Calculated properties

substitutional Ti on the Si site at the Si-terminated CoSi₂(111)/N-terminated WC-type TaN(0001) coincidence interface, 0.86 nm² of interface per solute atom, surface cell ratio 7:12, relative rotation 10.9°, residual TaN strain -2.2% / -2.2%
functional: RPBE
remark: not checked against measurements; an idealized interface, with no sites tried inside the TaN; a lower structure may exist; the clean interface may be only metastable
min E_seg vs. substitutional solute in bulk CoSi₂ (E_seg < 0: segregation favored): -2.02 eV

Ru substituting for Si at the coincidence interface of Si-terminated CoSi2(111) with Ti(0001), substituting on the most open Si site, one solute atom per 0.86 nm², matched at 7:12 surface cells, rotated by 10.9°, Ti strained by -2.2% and -2.2%
functional: DFT-r2SCAN
remark: not checked against measurements; an idealized interface, with no sites tried inside the Ti; the partner has distorted; a lower, rearranged form isn't counted; the host has moments that may be an artifact; the interface was relaxed in a higher electronic state
solute segregation energy, referenced to a substitutional site in bulk CoSi₂ (negative values favour segregation): 0.24 eV